{"formula": "hexagonal C15Nd12Re5", "sg": "P-62m, no. 189", "xc": "r²SCAN", "reflectance at 450 nm [%]": 42, "reflectance at 550 nm [%]": 42, "reflectance at 633 nm [%]": 44, "reflectance at 650 nm [%]": 44}
{"formula": "tetragonal Pd6ScZr", "sg": "P4/mmm, no. 123", "xc": "r²SCAN", "B0 [GPa]": 173}
{"formula": "cubic AlCoNiTi", "sg": "F-43m, no. 216", "xc": "r²SCAN", "calculated band gap in the semiconducting spin channel [eV]": 0.81}
{"formula": "triclinic C10H20N4O4S", "sg": "P-1, no. 2", "xc": "r²SCAN+rVV10", "C44 [GPa]": 33.8, "C55 [GPa]": 12.3, "C66 [GPa]": 12.2, "C14 [GPa]": 8.6, "C15 [GPa]": -4.6, "C16 [GPa]": -4.7}